{"compound": "thermal ALD of Cu on Cu(111) from [Cu(Me-amd)]2, then O3", "system": "doses: 10 Pa for 2 s then 100 Pa for 10 s, with 5 s purges, Me-amd: N,N'-dimethylacetamidinate", "method": "a mean-field microkinetic model on r2SCAN+rVV10//rev-vdW-DF2 (worse than guessing on published processes)", "remark": "this model missed its lab check; the growth of metal is probably false, as such processes give oxides; the precursor already loosens a ligand as it lands; the model has no sink for the precursor's carbon, so any that stays limits growth; saturation is unsure, as dense layers rebuild the surface; no growth of Cu, with solid CuO favoured; that may be false, as this functional puts deposition too far uphill", "net number of Cu atoms deposited per unit area per cycle at 100 °C [atoms/nm²]": 0.00, "net number of Cu atoms deposited per unit area per cycle at 200 °C [atoms/nm²]": 0.00}
{"compound": "Ga2O3 in the amorphous state", "system": "Ga atom (neighbours O at 1.82, 1.83 and 1.94 Å; H at 1.55 Å; nearest metal Ga at 2.84 Å; 1.55 Å from the defect) at an O vacancy holding two H (charge 0; as two H on metals; the missing O was bonded to 3 Ga; nearest metals Ga at 1.7 Å, Ga at 2.1 Å, Ga at 2.9 Å, Ga at 3.2 Å and Ga at 3.5 Å)", "method": "r2SCAN", "remark": "such values missed their lab check; a learned potential made the glass; the sign means little, as η is near 1", "⁷¹Ga NMR quadrupolar coupling parameter C_Q [MHz]": 24.6, "electric field gradient asymmetry parameter": 0.98}